Calculated properties

elemental gallium-I ((001) in-plane biaxial strain of -2.4%) was studied in PBEsol, where its a-axis lattice constant equals 4.390 Å, its unit-cell parameter b equals 7.464 Å, its c equals 4.599 Å, its calculated density equals 6.147 g/cc, its nearest-neighbor distance averaged over all atoms equals 2.460 Å and its min. Ga–1NN distance equals 2.460 Å. When Ga (A11, Cmce) is measured, a = 4.52 Å (293 K, on the paper's own axes). When unstrained Ga (face-centred orthorhombic, Cmce) is measured, the density is 5.91 g/cm³ (293 K).

Within PBE, YH2Cl (space group P6/mmm) is found to have a shear modulus (VRH average) of 23.94 GPa, a VRH Young's modulus of 62.86 GPa, a C11 of 114.4 GPa, a C12 of 31.08 GPa and a C13 of 1.68 GPa.

Within HSE06@PBE, Si5GeP8 (space group Cc) is found to have a calculated direct gap Eg,dir of 1.166 eV.

the indium aluminum tin phosphide InAlSn4P2 (space group P-6m2) was studied in vdW-DF2 (remark: doubtful), where its DOS at the Fermi level equals 0.506 states/eV per atom.

Within PBE, the barium lanthanum niobium oxide Ba2LaNbO6 (space group C2/m) ((001) in-plane biaxial strain of -2%) is found to have a calculated band gap of 3.00 eV.

GaSc3N4 (space group Pmm2) (at 8 GPa) was studied in PBE, where its frequency of the lowest Γ-point optical mode (negative values denote imaginary frequencies) equals 73.31 cm⁻¹, its ⟨ε∞⟩ equals 7.476 and its mean long-wavelength refractive index equals 2.734.

Within HSE06, Cd4SSe3 (space group Cm) ([010] axis strained uniaxially by +3%) is found to have a calculated band gap of 1.67 eV.

Within MS2, a two-dimensional crystal of ZrSSe (remark: doubtful) is found to have a CBM depth below vacuum of 5.16 eV.

the tin silicide SnSi7 (space group P3m1) (cell parameters taken from GeSi7) was studied in PBEsol, where its DOS within ~0.2 eV of EF equals 0.113 states/eV per atom.

Within GFN1-xTB (tight binding), the lead mercury zinc selenide Pb6HgZnSe8 (space group P2/m) ((001) in-plane biaxial strain of +1.2%) is found to have an E_strain of 1.921 meV atom⁻¹ and an average in-plane stress (σxx + σyy)/2 (tensile > 0) of 1.030 GPa.

Within PBEsol, ZrTi3O8 (space group Pm) (-1% uniaxial strain along [100]) is found to have an atomic volume of 17.4 Å³/atom.

Ag2TaNbO6 (space group R3) (+3.6% biaxial strain in the (0001) plane) was studied in PBEsol, where its a-axis lattice constant equals 5.672 Å, its c equals 13.31 Å, its calculated density equals 7.866 g/cc, its nearest-neighbor distance averaged over all atoms equals 2.043 Å, its min. Ag–1NN distance equals 2.493 Å and its maximum first-shell Ag–neighbour separation r_max equals 2.502 Å.

Within r2SCAN, the potassium barium iodide KBaI3 (space group R-3) is found to have a CBM effective mass of 0.36 m₀.

Zn2STe (space group P3m1) ((11-20) in-plane biaxial strain of -2.25%) was studied in r2SCAN, where its E_strain equals 9.466 meV atom⁻¹ and its average in-plane stress (σxx + σyy)/2 (tensile > 0) equals -2.609 GPa.

Within r2SCAN, cubic calcium difluoride is found to have a frequency of the lowest Γ-point optical mode (negative values denote imaginary frequencies) of 263.2 cm⁻¹ and a ⟨ε∞⟩ of 2.191. When it is measured, the electronic permittivity is 2.045 (fluorite).

half-Heusler ScNiBi (space group F-43m) was studied in PBE (remark: without LO-TO splitting), where its highest-frequency Γ mode without LO–TO splitting equals 213 cm⁻¹.